Computed values

When Fe2Al3 in I4/mmm (no spin) is calculated with r2SCAN, the shear modulus is 118 GPa and the Young's modulus is 289 GPa.
When Ti2Sb3S4 in P-1 is calculated with r2SCAN+D4, the shear modulus is 12 GPa and the Young's modulus is 31 GPa.
We ran r2SCAN+rVV10 on Hf3Cu3Sn3Sb (hafnium copper tin antimonide) in R3c, rhombohedral and found that its shear modulus is 65 GPa and its Young's modulus is 166 GPa.
We ran r2SCAN on O43 W14 in P-1, triclinic and found that its shear modulus is 54 GPa and its Young's modulus is 143 GPa.